First-principles data

According to r²SCAN, monoclinic Pt₂S₂SeTeTl₄ (space group Cm, No. 8) (remark: without LO-TO splitting) has an ω_max(Γ) of 300 1/cm. According to GGA-PBEsol, MgCo6P4 (space group P-6m2) has an electronic DOS in a window of about ±0.4 eV centered on the Fermi energy of 0.568 states/eV per atom. At the LDA level, cubic perovskite calcium tin oxide (remark: without LO-TO splitting) shows an ω_max(Γ) of 776 1/cm. At the GGA-PBEsol level, tetragonal MoSiY (space group P4/nmm, No. 129) (remark: without LO-TO splitting) shows an ω_max(Γ) of 347 1/cm. According to r²SCAN, Ni2CuSn (space group I4/mmm) (+2% biaxial strain in the (001) plane, other dimensions held) has an average nearest-neighbor distance of 2.625 angstrom, a shortest Cu–neighbor distance in the first coordination shell of 2.625 angstrom and a maximum first-shell Cu–neighbour separation r_max of 2.782 angstrom. According to HSE, trigonal AlF₉Sc₂ (space group P3̄m1, No. 164) (ε_biax = -0.8% in the (0001) plane) has a theoretical bandgap energy of 8.96 eV. At the r²SCAN level, trigonal C₅Si₂Ta₂Ti (space group P3m1, No. 156) (ε_biax = -1.5% in the (112̄0) plane) shows a theoretical bandgap energy of 0.00 eV. According to SevenNet-l3i5 (machine-learned potential), tetragonal dipotassium tellurate (space group I4/mmm, No. 139) (remark: without LO-TO splitting) has an ω_max(Γ) of 681 1/cm. At the PET-OMat-S (machine-learned potential) level, monoclinic BrClH₂K₄ (space group P2/m, No. 10) shows a volume of 29.5 A^3/atom. According to HSE, cubic AlFeHfRu (space group F4̄3m, No. 216) has a net magnetic moment μ of 0.25 Bohr magnetons per atom. According to RS-DDH, trigonal Br₂Mg₂Se (space group P3̄m1, No. 164) has a theoretical bandgap energy of 4.58 eV. According to r²SCAN+D3(BJ)+SOC, monoclinic Al₂GaInP₂Sb₂ (space group Pm, No. 6) has an electron effective mass of 0.18 m_0.